DFT results

According to ωB97M-V without VV10//ωB97X-D3(BJ), gaseous NHF (name: fluorohydridonitrogen) (remark: not checked against measurements) has an isotropic static electronic polarizability of 1.96 Å³.
According to ωB97M-V without VV10//ωB97X-D3(BJ), gaseous AlMe(OAc) (name: (acetato)(methyl)aluminium) (remark: not checked against measurements) has an isotropic static electronic polarizability of 12.0 Å³.
At the ωB97M-V without VV10//ωB97X-D3(BJ) level, gaseous MoBr(CO)3 (name: bromotricarbonylmolybdenum) (remark: not checked against measurements) shows an isotropic static electronic polarizability of 16.8 Å³.
According to ωB97M-V without VV10//ωB97X-D3(BJ), gaseous Al(OSiH3) (name: (siloxo)aluminium) (remark: not checked against measurements) has an isotropic static electronic polarizability of 10.2 Å³.
According to ωB97M-V without VV10//ωB97X-D3(BJ), gaseous Mo(PMe3) (name: (trimethylphosphine)molybdenum) (remark: not checked against measurements; a ground state's spin is unsure) has an isotropic static electronic polarizability of 25.1 Å³.
According to ωB97M-V without VV10//ωB97X-D3(BJ), gaseous MoF4Cl2 (name: dichlorotetrafluoromolybdenum) (remark: not checked against measurements) has an isotropic static electronic polarizability of 12.5 Å³.
According to ωB97M-V without VV10//ωB97X-D3(BJ), gaseous BBr3(PMe3) (name: tribromo(trimethylphosphine)boron) (remark: not checked against measurements) has an isotropic static electronic polarizability of 20.9 Å³.
According to ωB97M-V without VV10//ωB97X-D3(BJ), gaseous AsHF (name: fluorohydridoarsenic) (remark: not checked against measurements) has an isotropic static electronic polarizability of 4.79 Å³.
According to ωB97M-V without VV10//ωB97X-D3(BJ), gaseous SiH2(OEt) (name: ethoxodihydridosilicon) (remark: not checked against measurements) has an isotropic static electronic polarizability of 9.38 Å³.
At the ωB97M-V without VV10//ωB97X-D3(BJ) level, gaseous Hf(SMe)4 (name: tetrakis(methanethiolato)hafnium) (remark: not checked against measurements) shows an isotropic static electronic polarizability of 26.3 Å³.
At the ωB97M-V without VV10//ωB97X-D3(BJ) level, gaseous RhCp(py) (name: (cyclopentadienyl)(pyridine)rhodium) (remark: not checked against measurements) shows an isotropic static electronic polarizability of 21.5 Å³.
According to ωB97M-V without VV10//ωB97X-D3(BJ), gaseous SiF2(NMe2) (name: (dimethylamido)difluorosilicon) (remark: not checked against measurements) has an isotropic static electronic polarizability of 9.52 Å³.
According to ωB97M-V without VV10//ωB97X-D3(BJ), gaseous InF3(NCMe) (name: (acetonitrile)trifluoroindium) (remark: not checked against measurements) has an isotropic static electronic polarizability of 8.94 Å³.
According to ωB97M-V without VV10//ωB97X-D3(BJ), gaseous Zr(iPr)(OMe)3 (name: isopropyltrimethoxozirconium) (remark: not checked against measurements) has an isotropic static electronic polarizability of 20.3 Å³.
According to ωB97M-V without VV10//ωB97X-D3(BJ), gaseous Zr(NH2) (name: amidozirconium) (remark: not checked against measurements; a ground state's spin is unsure) has an isotropic static electronic polarizability of 18.6 Å³.
At the ωB97M-V without VV10//ωB97X-D3(BJ) level, gaseous AsOCl3 (name: trichlorooxoarsenic) (remark: not checked against measurements) shows an isotropic static electronic polarizability of 11.3 Å³.
At the ωB97M-V without VV10//ωB97X-D3(BJ) level, gaseous HfCp2F (name: bis(cyclopentadienyl)fluorohafnium) (remark: not checked against measurements) shows an isotropic static electronic polarizability of 20.7 Å³.
At the ωB97M-V without VV10//ωB97X-D3(BJ) level, gaseous TaO(OH)3 (name: trihydroxooxotantalum) (remark: not checked against measurements) shows an isotropic static electronic polarizability of 7.92 Å³.
According to ωB97M-V without VV10//ωB97X-D3(BJ), gaseous V(OH) (name: hydroxovanadium) (remark: not checked against measurements) has an isotropic static electronic polarizability of 12.0 Å³.
At the ωB97M-V without VV10//ωB97X-D3(BJ) level, gaseous SiF3 (name: silicon trifluoride) (remark: not checked against measurements) shows an isotropic static electronic polarizability of 3.96 Å³.
At the ωB97M-V without VV10//ωB97X-D3(BJ) level, gaseous IrCp(SMe2) (name: (cyclopentadienyl)(dimethyl sulfide)iridium) (remark: not checked against measurements; a ground state's spin is unsure) shows an isotropic static electronic polarizability of 22.5 Å³.
At the ωB97M-V without VV10//ωB97X-D3(BJ) level, gaseous PH(SiH3) (name: hydrido(silyl)phosphorus) (remark: not checked against measurements) shows an isotropic static electronic polarizability of 8.68 Å³.
At the ωB97M-V without VV10//ωB97X-D3(BJ) level, gaseous SiCl2(NHMe2) (name: dichloro(dimethylamine)silicon) (remark: not checked against measurements) shows an isotropic static electronic polarizability of 14.4 Å³.
According to ωB97M-V without VV10//ωB97X-D3(BJ), gaseous SiMe3(nPr) (name: trimethyl(propyl)silane) (remark: not checked against measurements) has an isotropic static electronic polarizability of 15.3 Å³.
At the ωB97M-V without VV10//ωB97X-D3(BJ) level, gaseous SnMeCl2 (name: dichloro(methyl)tin) (remark: not checked against measurements) shows an isotropic static electronic polarizability of 12.6 Å³.
According to ωB97M-V without VV10//ωB97X-D3(BJ), gaseous Sn(iPr) (name: isopropyltin) (remark: not checked against measurements) has an isotropic static electronic polarizability of 13.7 Å³.
According to ωB97M-V without VV10//ωB97X-D3(BJ), gaseous TiCl2(OtBu) (name: (tert-butoxo)dichlorotitanium) (remark: not checked against measurements) has an isotropic static electronic polarizability of 17.7 Å³.
According to ωB97M-V without VV10//ωB97X-D3(BJ), gaseous YCl3(PH3) (name: trichloro(phosphine)yttrium) (remark: not checked against measurements) has an isotropic static electronic polarizability of 16.0 Å³.
According to ωB97M-V without VV10//ωB97X-D3(BJ), gaseous NH (name: imidogen) (remark: not checked against measurements) has an isotropic static electronic polarizability of 1.48 Å³.
At the ωB97M-V without VV10//ωB97X-D3(BJ) level, gaseous SiMe(OEt)2 (name: diethoxo(methyl)silicon) (remark: not checked against measurements) shows an isotropic static electronic polarizability of 15.5 Å³.
At the ωB97M-V without VV10//ωB97X-D3(BJ) level, gaseous Si(SH)3 (name: tris(sulfanyl)silicon) (remark: not checked against measurements) shows an isotropic static electronic polarizability of 14.5 Å³.
According to ωB97M-V without VV10//ωB97X-D3(BJ), gaseous Li(OH) (name: hydroxolithium) (remark: not checked against measurements) has an isotropic static electronic polarizability of 2.67 Å³.